First-principles data

reaction GaF₂Br(g) + e⁻ → GaFBr(g) + F⁻(g) / r2SCAN-D4//ωB97X-D3(BJ) (remark: not checked against measurements) / 0 K thermochemical threshold energy 1.76 eV
reaction VOCl(g) + e⁻ → VCl(g) + O⁻(g) / CCSD(T)//ωB97X-D3(BJ) (remark: not checked against measurements; some of this molecule's thresholds have a large triples correction) / 0 K thermochemical threshold energy 5.41 eV
gas-phase ion-pair formation e⁻ + Si(tBu)F3 → Si(tBu)F2⁺ + F⁻ + e⁻ / PBE0-D3(BJ)//ωB97X-D3(BJ) (remark: not checked against measurements) / 0 K thermochemical threshold energy 10.86 eV
gas-phase reaction e + CH → H⁺ + C + 2e / r2SCAN-D4//ωB97X-D3(BJ) (remark: not checked against measurements) / 0 K thermochemical threshold energy 16.94 eV
gas-phase dissociative ionization e⁻ + SiH3CH2SiH2Me → SiH3CHSiH2CH3⁺ (rearranged) + H + 2 e⁻, parent molecule: 1,3-disilabutane / r2SCAN-D4//ωB97X-D3(BJ) (remark: not checked against measurements) / 0 K thermochemical threshold energy 10.04 eV
the gas-phase dissociative electron attachment e⁻ + AsClBr2 → AsBr2 + Cl⁻ / B2GP-PLYP-D3(BJ)//ωB97X-D3(BJ) (remark: not checked against measurements) / 0 K thermochemical threshold energy -0.46 eV
the gas-phase dissociative electron attachment e⁻ + SnH(NH2)3 → SnH(NH2)2 + NH2⁻ / r2SCAN-D4//ωB97X-D3(BJ) (remark: not checked against measurements) / 0 K thermochemical threshold energy 2.31 eV
dissociative electron ionisation of an isolated C₂F₅CN molecule giving neutral CF₂CF₂CN, F⁺ and 2 outgoing electrons, parent molecule: pentafluoropropionitrile / r2SCAN-D4//ωB97X-D3(BJ) / 0 K thermochemical threshold energy 22.69 eV
the gas-phase dissociative electron attachment e⁻ + dmp → (CH3)2NCH2CHCH2 + H⁻, parent molecule: 3-dimethylaminopropyl radical / PBE0-D3(BJ)//ωB97X-D3(BJ) (remark: not checked against measurements) / 0 K thermochemical threshold energy 0.92 eV
gas-phase dissociative electron attachment e⁻ + ZrCl4(OMe2) → ZrCl4⁻ + Me2O / ωB97M-V//ωB97X-D3(BJ) (remark: not checked against measurements) / 0 K thermochemical threshold energy -0.93 eV
gas-phase ion-pair formation e⁻ + ZnMe(SMe) → ZnMe⁺ + SMe⁻ + e⁻ / PBE0-D3(BJ)//ωB97X-D3(BJ) (remark: not checked against measurements) / 0 K thermochemical threshold energy 8.92 eV
gas-phase EI fragmentation pathway SiCl₂(OH) + e⁻ → [SiCl₂]⁺ + OH + 2e⁻ / PBE0-D3(BJ)//ωB97X-D3(BJ) (remark: not checked against measurements) / 0 K thermochemical threshold energy 13.05 eV
the gas-phase dissociative ionization e⁻ + AlH(OH) → Al(OH) + H⁺ + 2 e⁻ / PBE0-D3(BJ)//ωB97X-D3(BJ) (remark: not checked against measurements) / 0 K thermochemical threshold energy 15.15 eV
the gas-phase dissociative ionization e⁻ + GaMe(SiMe3) → Ga(SiMe3)⁺ + CH3 + 2 e⁻ / PBE0-D3(BJ)//ωB97X-D3(BJ) (remark: not checked against measurements) / 0 K thermochemical threshold energy 8.22 eV
gas-phase ion-pair formation e⁻ + SiEtF2 → SiEtF⁺ + F⁻ + e⁻ / r2SCAN-D4//ωB97X-D3(BJ) (remark: not checked against measurements) / 0 K thermochemical threshold energy 10.44 eV
gas-phase dissociative ionization e⁻ + AlCl2(SMe) → AlCl(SMe) + Cl⁺ + 2 e⁻ / r2SCAN-D4//ωB97X-D3(BJ) (remark: not checked against measurements) / 0 K thermochemical threshold energy 17.94 eV
the gas-phase dissociative ionization e⁻ + MoO2EtCl → MoO2Cl + C2H5⁺ + 2 e⁻ / CCSD(T)//ωB97X-D3(BJ) (remark: not checked against measurements; some of this molecule's thresholds have a large triples correction) / 0 K thermochemical threshold energy 10.97 eV
the gas-phase dissociative electron attachment e⁻ + B(vinyl)3 → B(vinyl)2⁻ + C2H3 / CCSD(T)//ωB97X-D3(BJ) (remark: not checked against measurements) / 0 K thermochemical threshold energy 4.20 eV
gas-phase ion-pair dissociation e⁻ + AlH₂F → AlH₂⁺ + F⁻ + e⁻ / PBE0-D3(BJ)//ωB97X-D3(BJ) (remark: not checked against measurements) / 0 K thermochemical threshold energy 10.52 eV
gas-phase ion-pair formation e⁻ + MoCl5(NHMe) → MoCl5⁻ + NHMe⁺ (rearranged) + e⁻ / B2GP-PLYP-D3(BJ)//ωB97X-D3(BJ) (remark: not checked against measurements) / 0 K thermochemical threshold energy 3.88 eV
the gas-phase dissociative electron attachment e⁻ + GeMe2Et → GeMe2 + C2H5⁻ / ωB97M-V//ωB97X-D3(BJ) (remark: not checked against measurements; a structure keeps a stray imaginary mode) / 0 K thermochemical threshold energy 2.08 eV
I-loss channel forming SiH₂I⁻ in DEA to gaseous SiH₂I₂ / CCSD(T)//ωB97X-D3(BJ) (remark: not checked against measurements) / 0 K thermochemical threshold energy 0.82 eV
gas-phase ion-pair formation e⁻ + Zr(OMe)2 → Zr(OMe)⁺ + OCH3⁻ + e⁻ / r2SCAN-D4//ωB97X-D3(BJ) (remark: not checked against measurements; a ground state's spin is unsure) / 0 K thermochemical threshold energy 9.24 eV
gas-phase reaction e + AuBr → Br⁺ + Au + 2e / PBE0-D3(BJ)//ωB97X-D3(BJ) (remark: not checked against measurements; includes a large, rough spin-orbit shift) / 0 K thermochemical threshold energy 14.35 eV